Computed values

HSE06 on r²SCAN+rVV10 geometries gives a (001) superlattice of rutile TiO2 and HfO2 (2 and 2 cation planes in turn, stress-free, space group I-4) (remark: not checked against measurements; functionals give different space groups) a calculated band gap of 4.00 eV.

DD-r²SCAN gives the N interstitial in β-Ga2O3 (lowest-energy configuration for each charge state) (remark: the supercell may bias an open shell's anisotropy; not checked against measurements) a lowest eigenvalue of the elastic dipole tensor in charge state 0 (positive for lattice expansion) of 7.0 eV, a middle principal value of the elastic dipole tensor P_ij at q = 0 (positive = expands the crystal) of 12.0 eV and a maximum eigenvalue of the elastic dipole tensor P_ij for q = 0 (positive = expansive) of 20.2 eV.